DFT results

non-crystalline In-Ga oxide of metal composition In:Ga = 3:1, O atom (bonded to 3 In and 1 Ga; 2.78 Å from the defect) at an O vacancy (charge +2; the missing O was bonded to 4 In; nearest metals In at 2.0 Å, In at 2.2 Å, In at 2.3 Å, In at 3.0 Å and Ga at 3.2 Å)
functional: LAK on r²SCAN geometries
remark: such values missed their lab check; a learned potential made the glass
¹⁷O quadrupolar coupling constant C_Q: 4.15 MHz

gas-phase reaction SiMe2(OMe)2 → SiMe2(OMe) + OMe
functional: a collision-limit estimate on PBE0-D3(BJ)
remark: not checked against measurements
upper-bound log10 k(p→∞) at 200 °C, with k in s⁻¹: -32.6
upper-bound log10 k(p→∞) at 300 °C, with k in s⁻¹: -23.5
upper-bound log10 k(p→∞) at 400 °C, with k in s⁻¹: -17.1

reaction Rh(cyclo[CH2CH2CHCHCH2CHCHCH])(Cp)* → Rh(Cp)* + cyclo[CH2CH2CHCHCH2CHCHCH]* on Rh(111)
functional: harmonic transition-state theory on optB88-vdW//rev-vdW-DF2
remark: the same calculation in rev-vdW-DF2 missed its lab check on barriers; a bond is so stretched that an adsorbate may be little more than its pieces; close to its periodic image, so may depend on the cell's size; DFT didn't follow the whole path; the saddle is mainly another motion than the bond's breaking
200 °C forward rate constant, log10(k/s⁻¹): 2.4
300 °C forward rate constant, log10(k/s⁻¹): 4.1
400 °C forward rate constant, log10(k/s⁻¹): 5.3

electron-impact fragmentation of MnI(CO)₅ gas into the cation Mn(CO)₅⁺ and the atomic anion I⁻
functional: PBE0-D3(BJ)//ωB97X-D3(BJ)
remark: not checked against measurements
0 K thermochemical limit for the reaction: 6.86 eV

N₂ molecule at an interstitial site in amorphous InGaZnO with an In:Ga:Zn ratio of 5:1:6, at a site beside a void where it rests at charge 0 as an N2 molecule, with N bonded to Zn at 2.42 Å, and N bonded to Zn at 2.36 Å, Fermi level at the conduction band minimum, against N2 gas
functional: HISS
remark: a learned potential made the glass; not checked against measurements; without dispersion; one site in one model; includes a lasting rearrangement of the glass
charged-state formation energy (q = 0): 1.80 eV

α-cristobalite SiO₂(101) with a single-silanol density of 4.9 nm⁻², band of the O-C stretch of CH3 bonded to O (the 2nd highest in wavenumber of 3 such; one mode per cell) at the reacting site after the step O-H* + Hf(OMe)4 → O-Hf(OMe)3* + MeOH, 1.6 nm² supercell
functional: DFT-PBEsol
remark: not checked against measurements; the product may have lower forms; rough, from few k-points
absolute IR intensity A per cell (E ∥ surface, both directions summed): 220 km/mol

gaseous IrI(CO)⁺, doublet, cation of: carbonyliodoiridium
functional: B2GP-PLYP-D3(BJ)//ωB97X-D3(BJ)
ΔE_el(doublet → quartet): 0.71 eV

WSi₂ film grown by thermal ALD from sequential W(CH₃)₆ and SiH₄ exposures, in that order, on Si-terminated tetragonal-phase WSi₂(112), doses: 10 Pa for 2 s then 100 Pa for 10 s, with 5 s purges
functional: a mean-field microkinetic model on r²SCAN+rVV10//rev-vdW-DF2 (worse than guessing on published processes)
remark: this model missed its lab check; growth from the precursor alone may be false; the model has no sink for the precursor's carbon, so any that stays limits growth; saturation is unsure, as dense layers rebuild the surface; no growth of WSi2, with solid C favoured; that may be false, as this functional puts deposition too far uphill; not yet steady
net Si GPC at 200 °C: 0.026 atoms/nm²
net W GPC at 200 °C: 0.013 atoms/nm²

amorphous InGaZnO4 (cooled at 3 K/ps), Zn atom (bonded to 4 O at 1.96 to 2.12 Å), defect-free, quenched sample 3
functional: r²SCAN with semicore states
remark: such values missed their lab check; a learned potential made the glass
⁶⁷Zn quadrupole coupling constant (C_Q): 27.0 MHz

Pca21-phase HfO₂ doped with 6.25% Y and 3.12% Si (cation-site basis) and containing 1.56% compensating O vacancies (O-site basis), σ = 0, Hf₂₉Y₂SiO₆₃ SQS (one configuration), homogeneous P reversal through Pbcm, O anions traversing the metal planes
functional: HSE06 on r²SCAN+rVV10 geometries
calculated band-gap energy (at the transition state): 5.33 eV

amorphous Al2O3 with 7.2 OH per nm², reaction C5H9O2* + H* → tBuCOOH at a full inhibitor layer of pivalic acid (bound by tBuCOOH + OH* → C5H9O2* + H2O; 3.6 per nm²), 1.11 nm² cell
functional: HSE06-D3(BJ)//r²SCAN+rVV10
remark: r2SCAN+rVV10 missed its lab check on layers' densities and losses; one patch of a glass that a learned potential made; the slab has a lower form
ΔE‡: 1.01 eV
reaction energy with products adsorbed: 0.59 eV
ΔE_r (gaseous product desorbed): 1.65 eV
product desorption energy: 1.06 eV

Pt (Fm3̄m), free-standing (110) slab, 1.8 nm thick,, number of atomic layers N = 13
functional: RPBE on rescaled PBEsol geometries
density of states at the Fermi level: 2.26 states/(eV atom)

wurtzite AlN co-doped with Be (16.7% of cation sites) and Sn (16.7% of cation sites), zero stress, one Al₃₂Be₈Sn₈N₄₈ special quasirandom structure (SQS)
functional: DFT (LDA)
piezoelectrically stiffened longitudinal sound velocity along the c axis: 9.28 km s⁻¹

CH₃C* → CH₂C* + H* on Ru(101̄1)
functional: harmonic transition-state theory on r²SCAN+rVV10//rev-vdW-DF2
remark: the same calculation in rev-vdW-DF2 missed its lab check on barriers
200 °C forward rate constant, log10(k/s⁻¹): 7.2
300 °C forward rate constant, log10(k/s⁻¹): 8.1
400 °C forward rate constant, log10(k/s⁻¹): 8.8
log10 of the reverse reaction rate per site in s⁻¹ at unit coverages and 300 °C: 7.4

Ga₂O₃ in the amorphous phase, O atom (neighbours Ga at 1.88 Å (which has 5 O), Ga at 1.92 Å (4 O), Ga at 1.99 Å (6 O)), pristine structure from quench run 4, 1 eV line broadening, absolute energy scale set by the measured peak of ZnO
functional: LAK with a full core hole on r²SCAN geometries
remark: not checked against measurements; a learned potential made the glass
peak absorption cross section at the oxygen K edge (1st peak out of 4): 1.00 Mb
σ_peak (O K-edge, 2nd of 4 peaks): 0.75 Mb
oxygen K-edge X-ray absorption cross section at peak 3 of 4: 0.71 Mb
absolute height of the 4th of 4 oxygen K-edge XAS peaks: 0.42 Mb

clean TiN (100) facet, inhibitor layer of benzotriazole (bound by benzotriazole → C6H4N3* + ½ H2), 1.78 nm² surface unit cell
functional: r²SCAN+rVV10
remark: this method missed its lab check on layers' densities and losses; its electronic state is in doubt
ΔE_rxn per added molecule, 0 → 0.6 nm⁻²: -2.14 eV
ΔE_rxn per added molecule, 0.6 → 1.1 nm⁻²: -2.24 eV
ΔE_rxn per added molecule, 1.1 → 1.7 nm⁻²: -2.19 eV
ΔE_rxn per added molecule, 1.7 → 2.2 nm⁻²: -2.21 eV
ΔE_rxn per added molecule, 2.2 → 2.8 nm⁻²: -2.31 eV
ΔE_rxn per added molecule, 2.8 → 3.4 nm⁻²: -2.12 eV

clean Co(0001), surface Co atom (bonded to 9 Co, and to Mg of the adsorbate; level with the adsorbate-free surface's top heavy atom; one of 3 alike) beside reacted MgCp2 (split into C5H5Mg (on Co) and C5H5 (on Co)), adsorbed at an areal density of 1.19/nm²
functional: r²SCAN ΔSCF on r²SCAN+rVV10 geometries
remark: its lab check passed, but had no case like this; other products may be lower; about the mean of a spin-split line
ΔBE(Co 2p3/2) vs. the substrate peak: -0.05 eV
initial-state term of ΔE_B(Co 2p3/2) relative to the substrate line: -0.09 eV
ΔBE_final(Co 2p3/2) vs. substrate peak: 0.04 eV

non-crystalline In-Zn oxide of metal composition In:Zn = 1:2, O atom (bonded to 3 In; to 3 In and 1 Zn without the defect; 3.93 Å from the defect) at an O vacancy holding one H (charge +1; as H on metal; the missing O was bonded to 4 In; nearest metals In at 1.9 Å, In at 2.2 Å, In at 2.5 Å, Zn at 2.9 Å and In at 2.9 Å)
functional: HSE06 on r²SCAN geometries
remark: such values missed their lab check; a learned potential made the glass
¹⁷O quadrupolar coupling constant C_Q: 3.08 MHz

the gas-phase dissociation CF2ICF2I → CF2ICF2 + I, parent molecule: tetrafluoro-1,2-diiodoethane
functional: CCSD(T)//ωB97X-D3(BJ)
remark: not checked against measurements
BDE at 0 K: 2.15 eV

self-trapped holes (a peroxide at charge +2) in amorphous In2O3, on atoms within a few Å of an O site at the top of the valence band, originally bonded to In at 2.09 Å, In at 2.15 Å, In at 2.25 Å, Fermi level at the conduction band minimum, against the perfect film
functional: HISS
remark: a learned potential made the glass; not checked against measurements, and a related check on crystals missed; a single hole may be bound too weakly; one site in one model; includes a lasting rearrangement of the glass
charged-state formation energy (q = +1): 1.92 eV

t-Hf₀.₅Zr₀.₅O₂:Zn (P42/nmc) with 9.38% Zn on the cation sublattice and 4.69% charge-compensating V_O on the O sublattice, zero stress, one Zr₁₅Hf₁₄Zn₃O₆₁ special quasirandom structure (SQS)
functional: DFT-PBEsol
remark: the same calculation in r2SCAN+rVV10 missed its lab check; the tetragonal cell is distorted, and is tetragonal only on average
direction-averaged clamped-strain static permittivity: 27.1
minimum principal static dielectric constant (clamped, constant strain): 24.6
intermediate principal low-frequency dielectric constant at constant strain, ionic plus electronic: 27.2
largest principal static ε_r at constant strain: 29.4

free-standing monolayer 1H-MoS₂ with one Re_Mo substitutional defect and one adsorbed K atom
functional: RPBE on r²SCAN+rVV10 geometries
remark: not checked against measurements
penetration barrier through the sheet from the landing site: 10.58 eV

a-InGaZnO (In:Ga:Zn = 1:1:2), O atom (neighbours Ga at 1.84 Å (which has 4 O), Zn at 1.94 Å (4 O), Zn at 1.94 Å (4 O); 2.58 Å from the defect) at an O vacancy holding one H (charge -1; as H on metal; the missing O was bonded to 1 In and 2 Zn; nearest metals Zn at 1.9 Å, Zn at 2.3 Å, Zn at 2.9 Å, In at 2.9 Å and Zn at 3.3 Å)
functional: DFT (r2SCAN)
remark: such values missed their lab check; a learned potential made the glass; it may ionize in a larger cell; metals trap two of the electrons, and in HSE06 such forms are almost never as stable as charge +1; includes a lasting rearrangement of the glass
¹⁷O quadrupolar coupling constant C_Q: 4.26 MHz
quadrupolar asymmetry: 0.52

[ReO₃(O₂)]⁻ anion in water, roughly trigonal bipyramidal, singlet, ligand bound by 2 O; ligand, in any protonation state: peroxide
functional: ωB97M-V/SMD//B3LYP-D4 with no outer waters
lowest Wiberg bond order from Re to the ligand's O: 0.55
highest Wiberg bond order from Re to the ligand's O: 0.62
smallest Wiberg bond order between Re and an oxo ligand: 1.41
greatest Wiberg BO of any Re–oxo bond: 1.48